DFT results

At the EAM (force field) level, the Ni-Cu-Al compound Ni2CuAl3 (No. 6) (remark: doubtful: it relaxed to a cell whose proportions differ from the given one's by over 8%) shows a VRH shear modulus G of 29.63 GPa and a VRH-averaged elastic modulus E of 79.25 GPa.

According to MACE-MPA-0 (machine-learned potential), MgCdZnS3 (magnesium cadmium zinc sulfide) (No. 156) has a VRH shear modulus G of 20.17 GPa, a VRH-averaged elastic modulus E of 54.08 GPa, an elastic stiffness c11 of 89.82 GPa, an elastic stiffness c12 of 41.64 GPa, an elastic stiffness c13 of 36.28 GPa and an elastic stiffness c33 of 102.4 GPa.

At the PET-OMAD-S (machine-learned potential) level, KCNTe (No. 57) shows a VRH shear modulus G of 6.47 GPa, a VRH-averaged elastic modulus E of 16.51 GPa, a Poisson's ratio (Voigt–Reuss–Hill average) of 0.277, a polycrystalline P-wave velocity of 2.567 km/s, an isotropic aggregate VS of 1.427 km/s and a Debye temperature from elastic constants of 161.4 K.

At the PBE+D3 level, 3C-carborundum shows a VRH shear modulus G of 190.4 GPa, a VRH-averaged elastic modulus E of 442.2 GPa, a relative energy E_rel (reference: P63mc structure) of 0.28 meV atom⁻¹, a Poisson's ratio (Voigt–Reuss–Hill average) of 0.162 and an empirical Vickers hardness estimate of 28.75 GPa. In experiments on SiC (F-43m), the shear modulus is 168 GPa (β, single crystal, unrelaxed, resolved on {111}<110> slip system, from measured elastic constants), the Young's modulus is 450 GPa (polycrystal, CVD, average of commercial grades), the Poisson's ratio is 0.19 (β) and the Vickers hardness is 2540 kgf/mm² (β, polycrystal, CVD, 1 kg load).

According to SevenNet-l3i5 (machine-learned potential), YSi2TaO8 (No. 119) has a VRH shear modulus G of 89.61 GPa, a VRH-averaged elastic modulus E of 234.8 GPa, an elastic stiffness c11 of 378.8 GPa, an elastic stiffness c12 of 69.00 GPa, an elastic stiffness c13 of 133.1 GPa and an elastic stiffness c33 of 453.9 GPa.

According to PET-MAD-S 1.6 (machine-learned potential), wurtzite SiGe (No. 186) has a VRH shear modulus G of 49.00 GPa, a VRH-averaged elastic modulus E of 122.1 GPa and a relative energy E_rel (reference: P3m1 structure) of 11.87 meV atom⁻¹.

At the PET-OMAD-S (machine-learned potential) level, the Ag-Bi compound Ag2Bi (No. 166) shows a VRH shear modulus G of 19.42 GPa, a VRH-averaged elastic modulus E of 53.70 GPa, an elastic stiffness c11 of 93.97 GPa, an elastic stiffness c12 of 60.61 GPa, an elastic stiffness c13 of 67.41 GPa and an elastic stiffness c33 of 114.3 GPa.

According to EAM (force field), the Pt-Ag compound PtAg3 (No. 58) has a VRH shear modulus G of 43.92 GPa and a VRH-averaged elastic modulus E of 119.1 GPa.

At the MACE-MPA-0 (machine-learned potential) level, YCu2GaO4 (yttrium copper gallium oxide) (No. 164) shows a VRH shear modulus G of 29.75 GPa, a VRH-averaged elastic modulus E of 82.28 GPa, an elastic stiffness c11 of 142.4 GPa, an elastic stiffness c12 of 85.41 GPa, an elastic stiffness c13 of 85.82 GPa and an elastic stiffness c33 of 312.8 GPa.

According to Stillinger-Weber (force field), Cd6S5Te (No. 156) has a VRH shear modulus G of 35.86 GPa, a VRH-averaged elastic modulus E of 89.43 GPa, an elastic stiffness c11 of 109.3 GPa, an elastic stiffness c12 of 36.39 GPa, an elastic stiffness c13 of 31.72 GPa and an elastic stiffness c33 of 112.2 GPa.

At the LDA level, lead scandium tantalum oxide (Pb2ScTaO6) (No. 123) shows a VRH shear modulus G of 90.93 GPa, a VRH-averaged elastic modulus E of 235.2 GPa, an elastic stiffness c11 of 375.2 GPa, an elastic stiffness c12 of 104.7 GPa and an elastic stiffness c13 of 102.7 GPa.

At the PBE level, beta-SrBr2 (Fm-3m) shows a VRH shear modulus G of 9.87 GPa, a VRH-averaged elastic modulus E of 26.49 GPa, an elastic stiffness c11 of 57.25 GPa, an elastic stiffness c12 of 13.10 GPa and an elastic stiffness c44 of 5.37 GPa.

At the optB88-vdW level, In2AlAsSb2 (No. 119) shows a VRH shear modulus G of 22.81 GPa, a VRH-averaged elastic modulus E of 58.33 GPa, an elastic stiffness c11 of 77.97 GPa, an elastic stiffness c12 of 20.39 GPa, an elastic stiffness c13 of 33.10 GPa and an elastic stiffness c33 of 65.45 GPa.

At the MACE-MPA-0 (machine-learned potential) level, LiBiZr2O6 (lithium bismuth zirconium oxide) (No. 146) shows a VRH shear modulus G of 34.42 GPa, a VRH-averaged elastic modulus E of 90.59 GPa, an elastic stiffness c11 of 149.4 GPa, an elastic stiffness c12 of 59.37 GPa, an elastic stiffness c13 of 40.61 GPa and an elastic stiffness c33 of 157.9 GPa.

At the Stillinger-Weber (force field) level, Cd2ZnTe3 (cadmium zinc telluride) (No. 119) shows a VRH shear modulus G of 19.81 GPa, a VRH-averaged elastic modulus E of 51.95 GPa, an elastic stiffness c11 of 78.57 GPa, an elastic stiffness c12 of 26.88 GPa, an elastic stiffness c13 of 34.35 GPa and an elastic stiffness c33 of 65.44 GPa.

At the PET-OMat-S (machine-learned potential) level, Al3PNSb (No. 156) shows a VRH shear modulus G of 25.09 GPa, a VRH-averaged elastic modulus E of 67.44 GPa, an elastic stiffness c11 of 88.14 GPa, an elastic stiffness c12 of 49.77 GPa, an elastic stiffness c13 of 60.96 GPa and an elastic stiffness c33 of 161.9 GPa.

At the SevenNet-l3i5 (machine-learned potential) level, TiInP2 (titanium indium phosphide) (No. 123) shows a VRH shear modulus G of 40.14 GPa, a VRH-averaged elastic modulus E of 105.1 GPa, an elastic stiffness c11 of 140.3 GPa, an elastic stiffness c12 of 79.20 GPa, an elastic stiffness c13 of 55.71 GPa and an elastic stiffness c33 of 166.2 GPa.

At the PBEsol level, InScN2 (P3m1) shows a VRH shear modulus G of 47.05 GPa, a VRH-averaged elastic modulus E of 126.9 GPa, an elastic stiffness c11 of 224.9 GPa, an elastic stiffness c12 of 124.2 GPa and an elastic stiffness c13 of 106.6 GPa.

According to LDA, Al2NP (R3m) has a VRH shear modulus G of 59.51 GPa, a VRH-averaged elastic modulus E of 152.3 GPa, an elastic stiffness c11 of 191.2 GPa, an elastic stiffness c12 of 63.31 GPa, an elastic stiffness c13 of 65.89 GPa and an elastic stiffness c33 of 280.5 GPa.

According to PBE, CsCl-type rubidium iodide has a VRH shear modulus G of 5.57 GPa, a VRH-averaged elastic modulus E of 14.33 GPa, an elastic stiffness c11 of 26.08 GPa, an elastic stiffness c12 of 3.73 GPa and an elastic stiffness c44 of 3.35 GPa. Experiment gives RbI (Fm-3m) a shear modulus of 4.9 GPa (polycrystal, 298 K). Experiment gives RbI (NaCl structure, Fm-3m) a Young's modulus of 13.04 GPa (polycrystal, 298 K, Voigt-Reuss-Hill average of single-crystal constants, from single-crystal elastic constants).

According to PET-OMat-S (machine-learned potential), Li3Ga (Fm-3m) has a VRH shear modulus G of 15.33 GPa, a VRH-averaged elastic modulus E of 38.57 GPa, an elastic stiffness c11 of 35.15 GPa, an elastic stiffness c12 of 22.25 GPa, an elastic stiffness c44 of 27.01 GPa and a Poisson's ratio (Voigt–Reuss–Hill average) of 0.258.

At the PBEsol level, BaCaZr2O6 (barium calcium zirconium oxide) (No. 225) shows a VRH shear modulus G of 93.63 GPa, a VRH-averaged elastic modulus E of 236.2 GPa, an elastic stiffness c11 of 338.6 GPa, an elastic stiffness c12 of 78.30 GPa and an elastic stiffness c44 of 74.93 GPa.

At the PET-MAD-S 1.6 (machine-learned potential) level, strontium orthovanadate (Sr3V2O8) (No. 166) shows a VRH shear modulus G of 39.12 GPa, a VRH-averaged elastic modulus E of 102.5 GPa, an elastic stiffness c11 of 125.0 GPa, an elastic stiffness c12 of 54.12 GPa, an elastic stiffness c13 of 66.46 GPa and an elastic stiffness c33 of 215.0 GPa.

According to MACE-MPA-0 (machine-learned potential), LiZn3SbO6 (No. 167) has a VRH shear modulus G of 49.66 GPa, a VRH-averaged elastic modulus E of 132.1 GPa, an elastic stiffness c11 of 220.4 GPa, an elastic stiffness c12 of 109.4 GPa, an elastic stiffness c13 of 83.43 GPa and an elastic stiffness c33 of 184.5 GPa.